With HSE06 at r2SCAN's lattice, we obtain for interstitial O next to interstitial O in monoclinic HfO2 (P21/c) (charge -2, C1 symmetry) an O–O bond length at the defect of 1.410 Å.